Calculated properties

When the reaction AlCl2I* → AlCl2* + I* on Al-terminated Al3Ta(110) is calculated with optB88-vdW//rev-vdW-DF2 (remark: this method puts whole depositions too far uphill), the reaction energy for separately adsorbed reactants and products is 0.36 eV.
When the reaction O-H* + Hf(NO3)4 → O-Hf(NO3)3* + HNO3 on amorphous HfO2 with 6.7 OH per nm² (1.19 nm² cell) is calculated with rev-vdW-DF2//r2SCAN+rVV10 (remark: not checked against measurements; one patch of a glass that a learned potential made), the reaction energy with the products still adsorbed, referenced to the separated reactants is -1.31 eV, the net reaction energy with reactants and products at infinite separation is -1.08 eV and the desorption energy E_des of the gas-phase product is 0.23 eV.
We ran r2SCAN+rVV10//rev-vdW-DF2 on Ru(PF3)3(ads) → Ru(PF3)2(ads) + PF3(ads) on RuAl(100) with Al termination (remark: this method puts whole depositions too far uphill; an adsorbate has partly split) and found that its reaction energy for separately adsorbed reactants and products is 0.43 eV.
We ran HSE06-D3(BJ)//r2SCAN+rVV10 on the reaction N-H* + SiHCl3 → N-SiHCl2* + HCl (first ligand exchange) on β-Si3N4(0001) bearing 6.0 NH2 groups and 6.0 NH groups per nm² (A = 1.50 nm² per surface cell) (remark: not checked against measurements) and found that its net reaction energy including product desorption, from separated reactants to separated products is -0.32 eV, its pre-desorption reaction energy, from separated reactants to adsorbed products is -0.96 eV and its desorption energy E_des (gaseous product) is 0.63 eV.
When the reaction CH3N(CH3)CH2CH* → N(CH3)2* + CH2CH* on Si-terminated CoSi2(111) is calculated with RPBE//rev-vdW-DF2 (remark: not checked against measurements), the reaction energy for separately adsorbed reactants and products is 0.07 eV.
We ran optB88-vdW//rev-vdW-DF2 on the decomposition of surface-bound NH3 to surface-bound NH2 and H on Mo(110) with 7.1 coadsorbed CO per nm² (in-plane cell area 1.12 nm²) (remark: not checked against measurements) and found that its reaction energy for separately adsorbed reactants and products is -0.38 eV.
When the RhCl3 + B → RhCl2 + BCl reaction with all species adsorbed on Rh(111) is calculated with r2SCAN+rVV10//rev-vdW-DF2 (remark: this method puts whole depositions too far uphill; the slab's lower magnetic state isn't used), the reaction energy for separately adsorbed reactants and products is -0.45 eV.
When the surface reaction TiI4(ads) + AlI2(ads) → AlI3(ads) + TiI3(ads) on Al-terminated Al3Ti(110) is calculated with RPBE//rev-vdW-DF2 (remark: this method puts whole depositions too far uphill), the reaction energy for separately adsorbed reactants and products is -0.07 eV.
We ran RPBE//rev-vdW-DF2 on the reaction BBB* → B2* + B* on Al/Rh-terminated RhAl(110) (remark: not checked against measurements) and found that its reaction energy for separately adsorbed reactants and products is 0.58 eV.
We ran optB88-vdW//rev-vdW-DF2 on the elementary step Mo(NH2)(CO)3* → Mo(CO)3* + NH2* on the Mo/N termination of β-Mo2N(001) (remark: this method puts whole depositions too far uphill) and found that its reaction energy for separately adsorbed reactants and products is 0.25 eV.
We ran rev-vdW-DF2 on the reaction Al(CH3)F* → AlF* + CH3* on Al-terminated γ-TiAl(110) (remark: this method puts whole depositions too far uphill) and found that its reaction energy for separately adsorbed reactants and products is 0.59 eV.
We ran RPBE//rev-vdW-DF2 on CH2CN* → CH2* + CN* on Ni/Si-terminated NiSi(111) (remark: not checked against measurements) and found that its reaction energy for separately adsorbed reactants and products is 0.12 eV.
When CH2C* → CH2* + C* on Si-terminated Mo5Si3(110) is calculated with RPBE//rev-vdW-DF2 (remark: not checked against measurements), the reaction energy for separately adsorbed reactants and products is 0.80 eV.
When cleavage of chlorine from surface-bound SiCl2CH3, with SiClCH3 and Cl both staying adsorbed, on tetragonal WSi2(112) terminated by silicon is calculated with optB88-vdW//rev-vdW-DF2 (remark: not checked against measurements), the reaction energy for separately adsorbed reactants and products is -0.28 eV.
When decomposition of adsorbed WO(CH3)F3 to adsorbed WOF3 and adsorbed CH3 on the W(110) surface is calculated with rev-vdW-DF2 (remark: this method puts whole depositions too far uphill), the reaction energy for separately adsorbed reactants and products is -1.06 eV.
We ran r2SCAN+rVV10 on the reaction Si-C + H2 → Si-H + H-C of one molecule with one Si-C bond in a-SiCN:H (39 at.% H, Si36N22C28H54) (for a representative 1.89 Å bond between the Si under attack (bound to 1 N, 3 C) and the leaving-group C (bound to 4 Si, at 89°, 104° and 132° to the bond)) (remark: this method missed its lab check on reaction energies; the glass is a bond-switching model) and found that its reaction energy relative to the gas-phase molecule and the pristine glass (negative = exothermic) is 1.79 eV.